According to r²SCAN, LiAu7 (space group Im-3m) has a volumetric mass density of 16.66 g/cc, an E_hull (compound itself excluded from the hull) of 49 meV atom⁻¹ and a Fermi-level density of states of 0.32 per eV per atom.
At the GGA-PBE level, CsLi4Cl5 (space group Amm2) shows a volumetric mass density of 2.32 g/cc, an E_hull (compound itself excluded from the hull) of 13 meV atom⁻¹ and a crystal binding energy relative to isolated atoms of 3.32 eV atom⁻¹.
In experiments on CsF3Pb (Pm-3m), the density is 6 g/cm³. According to r²SCAN, CsF3Pb (space group #161) has a volumetric mass density of 5.97 g/cc, an E_hull (compound itself excluded from the hull) of -15 meV atom⁻¹ and a crystal binding energy relative to isolated atoms of 3.93 eV atom⁻¹.
Experimentally, BiFeO3 (R3c) has a density of 8.37 g/cm³. At the r2SCAN+U level, BiFeO3 (space group #26) shows a volumetric mass density of 7.82 g/cc.